First-principles data

We ran SevenNet-0 (machine-learned potential) on NaAlSnPbO6 in R3 and found that its elastic constant C44 is 54.44 GPa, its largest normal-mode wavenumber at the simulation cell's Brillouin-zone center is 610.2 cm-1, its energy of mixing ΔE_mix (reference states: NaAlPb2O6 and NaAlSn2O6, both in space group R3) is 6.114 meV per atom, its VRH Poisson's ratio is 0.284, its longitudinal wave velocity of the polycrystalline aggregate is 5.378 km s⁻¹ and its polycrystalline transverse sound velocity is 2.952 km s⁻¹.
When Co5Pd in P4/mmm is calculated with MEAM (force field), the elastic constant C44 is 118.8 GPa, the VRH Poisson's ratio is 0.297, the longitudinal wave velocity of the polycrystalline aggregate is 6.091 km s⁻¹, the polycrystalline transverse sound velocity is 3.275 km s⁻¹ and the Debye temperature from elastic constants is 479.2 K.
We ran vdW-DF2 on Cs2MgI4 in I4/mmm, #139 and found that its elastic constant C44 is 2.33 GPa, its VRH Poisson's ratio is 0.340, its longitudinal wave velocity of the polycrystalline aggregate is 2.267 km s⁻¹, its polycrystalline transverse sound velocity is 1.116 km s⁻¹ and its Debye temperature from elastic constants is 101.8 K.
We ran SevenNet-l3i5 (machine-learned potential) on chalcopyrite CdSiSb2 and found that its elastic constant C44 is 16.38 GPa, its largest normal-mode wavenumber at the simulation cell's Brillouin-zone center is 297.5 cm-1, its VRH Poisson's ratio is 0.359, its longitudinal wave velocity of the polycrystalline aggregate is 3.399 km s⁻¹, its polycrystalline transverse sound velocity is 1.596 km s⁻¹ and its Debye temperature from elastic constants is 169.5 K.
When RhPt4 in I4/m, #87 is calculated with SevenNet-l3i5 (machine-learned potential), the elastic constant C44 is 87.21 GPa, the VRH Poisson's ratio is 0.379, the longitudinal wave velocity of the polycrystalline aggregate is 4.115 km s⁻¹, the polycrystalline transverse sound velocity is 1.818 km s⁻¹ and the Debye temperature from elastic constants is 245.5 K.
When ordered Ta2W0.5Mo2.5 in P4/mmm, #123 is calculated with MACE-MPA-0 (machine-learned potential), the elastic constant C44 is 64.41 GPa, the VRH Poisson's ratio is 0.354, the longitudinal wave velocity of the polycrystalline aggregate is 5.482 km s⁻¹, the polycrystalline transverse sound velocity is 2.609 km s⁻¹ and the Debye temperature from elastic constants is 342.1 K.
We ran PET-OMat-S (machine-learned potential) on Ca2Pd3Al4Ge in P-4m2, #115 and found that its elastic constant C44 is 15.17 GPa and its VRH Poisson's ratio is 0.404.
When Ti3Ni3Ge2Si in P-62m, #189 is calculated with PET-OMat-S (machine-learned potential), the elastic constant C44 is 107.5 GPa, the VRH Poisson's ratio is 0.290, the longitudinal wave velocity of the polycrystalline aggregate is 6.262 km s⁻¹, the polycrystalline transverse sound velocity is 3.405 km s⁻¹ and the Debye temperature from elastic constants is 473.0 K.
When RaSb2O6 in P-31m, #162 is calculated with PET-MAD-S 1.6+D3(BJ) (machine-learned potential), the elastic constant C44 is 44.69 GPa, the VRH Poisson's ratio is 0.289, the longitudinal wave velocity of the polycrystalline aggregate is 4.779 km s⁻¹, the polycrystalline transverse sound velocity is 2.602 km s⁻¹ and the Debye temperature from elastic constants is 341.0 K.
We ran SevenNet-l3i5 (machine-learned potential) on Rh4Ni in I4/m, #87 and found that its elastic constant C44 is 141.7 GPa, its VRH Poisson's ratio is 0.337, its longitudinal wave velocity of the polycrystalline aggregate is 5.843 km s⁻¹, its polycrystalline transverse sound velocity is 2.898 km s⁻¹ and its Debye temperature from elastic constants is 404.5 K.
When ZnSiP2 (I-42d) is measured, the Debye temperature is 445 K (chalcopyrite, calorimetric, 0 K value, low-temperature specific heat). We ran PBEsol on chalcopyrite-type ZnSiP2 and found that its elastic constant C44 is 71.93 GPa, its VRH Poisson's ratio is 0.251, its longitudinal wave velocity of the polycrystalline aggregate is 6.960 km s⁻¹, its polycrystalline transverse sound velocity is 4.013 km s⁻¹ and its Debye temperature from elastic constants is 499.5 K.
When LiTaIrAl in F-43m, #216 is calculated with PBEsol, the elastic constant C44 is 145.5 GPa, the VRH Poisson's ratio is 0.265, the longitudinal wave velocity of the polycrystalline aggregate is 5.286 km s⁻¹, the polycrystalline transverse sound velocity is 2.989 km s⁻¹ and the Debye temperature from elastic constants is 408.4 K.